Computed values

layered hexagonal (held flat) AlN with Ca on 4.17% of the cation sites and O on 4.17% of the anion sites, stress-free, one quasi-random Al46Ca2N46O2 cell by DFT (LDA) (remark: not checked against measurements) => energy above the wurtzite phase 173.1 meV per formula unit
α-cristobalite SiO2(101) surface with 4.9 single silanol groups per nm², band of the Si-O stretch of OH bonded to Si (mixed with the motion of the slab's own bonds; the higher in wavenumber of 2 such; one mode per cell) at the reacting site after the step O-H* + Mo(NtBu)2(NMe2)2 → O-Mo(NtBu)2(NMe2)* + HNMe2, cell area 1.6 nm² by rev-vdW-DF2 (remark: such values missed their lab check in r2SCAN+rVV10; the product may have lower forms) => harmonic frequency 920 1/cm
MoOCl3(a) + Si(CH3)3(a) → MoOCl2(a) + SiCl(CH3)3(a) on a Mo(110) surface by r²SCAN+rVV10//rev-vdW-DF2 (remark: the same calculation in rev-vdW-DF2 missed its lab check; only an estimate, as no saddle converged) => energy barrier measured from the isolated adsorbed reactants 1.98 eV
gas-phase reaction MoCl5(NH2Me) → MoCl5 + MeNH2 by a collision-limit estimate on PBE0-D3(BJ) (remark: not checked against measurements) => upper bound on log10(k∞/s⁻¹) at 200 °C 5.6, upper bound on log10(k∞/s⁻¹) at 300 °C 7.8, upper bound on log10(k∞/s⁻¹) at 400 °C 9.4
gaseous SiH2(vinyl), name: dihydrido(vinyl)silicon by ωB97M-V//ωB97X-D3(BJ) => Si 3p contribution to the orbital from which the electron is removed in vertical ionisation 69 %, C 2p contribution to the orbital from which the electron is removed in vertical ionisation 16 %, Si 3s contribution to the orbital from which the electron is removed in vertical ionisation 8 %, H 1s contribution to the orbital from which the electron is removed in vertical ionisation 5 %, RMS radius of the vertically ionized orbital 1.8 angstrom
InGaZnO4 in P2/m, Ag on Ga's site, Ga and Zn ordered in rows, charge -1, spin 1/2, about Cs symmetry, nucleus: O with 1 Ga at 1.82 Å, 2 Zn at 1.92 to 2.13 Å and 1 Ag at 2.22 Å, 2.22 Å from the atom with the most spin, mean of 2 alike by DFT-HSE06 (remark: the sign means little, as η is near 1) => ¹⁷O C_Q 3.04 MHz, η_Q 0.96
the gas-phase dissociative ionization e⁻ + IrCl(CO) → IrCl + CO⁺ + 2 e⁻ by PBE0-D3(BJ)//ωB97X-D3(BJ) (remark: not checked against measurements) => thermodynamic threshold energy at 0 K 16.81 eV
(110) 180° domain wall in tetragonal PbTiO3, held at its room-temperature lattice by DFT-PBEsol (remark: the same calculation in r2SCAN+rVV10 missed its lab check) => domain wall width (2ξ, tanh profile) 2.8 angstrom